Crystal & Case & Functional & ∫(ρ↑ − ρ↓) dV over the atom's Voronoi cell [electrons] \\
\hline
monoclinic zirconium dioxide & complex of a substitutional Cl impurity at the O site and a substitutional Hf impurity at the Zr site, charge 0, spin 1/2, on the O site with 3 Zr at a mean 2.09 Å, about C1 symmetry, nucleus: Hf with 6 O at 2.03 to 2.34 Å and 1 Cl at 2.42 Å, part of the defect, 4.63 Å from the atom with the most spin & PBEsol on HSE06 geometries & 0.001 \\